Simulation summary

Compound, Symmetry, Case, Functional, "(ρ₀λ)_a, constant mean free path [×10⁻¹⁶ Ω m²]", "Product of bulk resistivity and electron mean free path for current along c, with constant mean free path [×10⁻¹⁶ Ω m²]", "ρλ product (constant mean free path, from the direction-averaged conductivity) [×10⁻¹⁶ Ω m²]"
hexagonal Mg₃Hg intermetallic, P6₃/mmc, r2SCAN structure, DFT (PBEsol), 15.3, 23.1, 17.2